Computed values

fluorite-type SrF2 ((001) biaxial strain, ε = -2.4%) was studied in PET-OMat-S (machine-learned potential), where its energy relative to the unstrained cell equals 7.911 meV/atom and its mean in-plane stress, positive in tension equals -3.226 GPa. tetragonal Ti2Ag (space group I4/mmm, No. 139) ((001) biaxial strain, ε = +3%) was studied in PET-OMAD-S (machine-learned potential), where its energy relative to the unstrained cell equals 4.801 meV/atom and its mean in-plane stress, positive in tension equals 1.345 GPa. zincblende GaAs (space group F-43m, No. 216) ((001) biaxial strain, ε = -3%) was studied in PET-OMAD-S+D3(BJ) (machine-learned potential), where its energy relative to the unstrained cell equals 13.71 meV/atom and its mean in-plane stress, positive in tension equals -3.431 GPa. tetragonal ordered AlP0.5Sb0.5 (space group P-4m2, No. 115) (under uniaxial strain of +1% in the [100] direction) was studied in PBE+D3(BJ), where its energy relative to the unstrained cell equals 0.739 meV/atom and its uniaxial stress, positive in tension equals 0.975 GPa. AlSb (space group F-43m) (+2.25% uniaxial strain along [111], other dimensions held) was studied in PET-OMat-S (machine-learned potential), where its energy relative to the unstrained cell equals 4.508 meV/atom and its uniaxial stress, positive in tension equals 2.081 GPa. antifluorite Li2O (+2.4% equibiaxial strain in (111), other strain components zero) was studied in DFT-PBEsol, where its energy relative to the unstrained cell equals 4.657 meV/atom and its mean in-plane stress, positive in tension equals 4.412 GPa. trigonal ordered Sc0.5In0.5N (space group P3m1, No. 156) ((0001) biaxial strain, ε = +3.6%) was studied in DFT-PBEsol (remark: doubtful), where its energy relative to the unstrained cell equals 14.18 meV/atom. Within CHGNet 0.3.0 (machine-learned potential), InTe-II (-3% equibiaxial strain in (111), other strain components zero) is found to have an energy relative to the unstrained cell of 12.89 meV/atom and a mean in-plane stress, positive in tension of -2.483 GPa. hcp Zn (under uniaxial strain of +3.6% in the [11-20] direction) was studied in DFT-PBEsol (remark: doubtful: the k-mesh, or the interpolation on it, may be too coarse), where its energy relative to the unstrained cell equals 7.893 meV/atom and its uniaxial stress, positive in tension equals 3.287 GPa. Within WC, perovskite KMgF3 ((001) biaxial strain, ε = +2.4%) is found to have an energy relative to the unstrained cell of 5.945 meV/atom and a mean in-plane stress, positive in tension of 3.221 GPa. Within DFT (LDA), rhombohedral BeZnSeTe (space group R3m, No. 160) ((0001) biaxial strain, ε = -2%) is found to have an energy relative to the unstrained cell of 8.215 meV/atom and a mean in-plane stress, positive in tension of -3.138 GPa. orthorhombic SiS2 (under uniaxial strain of +1.2% in the [100] direction) was studied in r²SCAN+rVV10, where its energy relative to the unstrained cell equals 0.041 meV/atom and its uniaxial stress, positive in tension equals 0.065 GPa.